Calculated properties

tetragonal CuSr$_2$Ba$_2$ (P4/mmm), neutral interstitial Sr, 30-atom simulation cell by vdW-DF2 (remark: doubtful: the cell, or its vacuum, may be too small for this result) => density of states within about 0.4 eV of the Fermi level 1.287 states/eV per atom
hexagonal Hf$_5$Si$_3$ (P6$_3$/mcm) by PBEsol => density of states within about 0.4 eV of the Fermi level 0.485 states/eV per atom
tetragonal MoTiNb$_2$C$_4$ (I$\bar{4}$m2) by v2-sregTM => density of states within about 0.4 eV of the Fermi level 0.421 states/eV per atom
KCu4S3 (P4/mmm) by BLYP => density of states within about 0.4 eV of the Fermi level 0.500 states/eV per atom
tetragonal BiInMg$_{14}$ (P4/mmm), neutral Bi-on-Mg antisite defect (site 3 of 5), 32-atom simulation cell by HSE06 => density of states within about 0.4 eV of the Fermi level 0.365 states/eV per atom
hexagonal Co$_{12}$Mo$_2$WTi (P$\bar{6}$m2), substitutional Pb on the Mo site, substituted fraction x = 1/6 by HISS => density of states within about 0.4 eV of the Fermi level 0.281 states/eV per atom
LaYPd2 (P4/mmm), neutral La vacancy, 32-atom cell by r²SCAN+rVV10 => density of states within about 0.4 eV of the Fermi level 0.634 states/eV per atom
NbIr (P4/mmm) by rMGGAC => density of states within about 0.4 eV of the Fermi level 0.786 states/eV per atom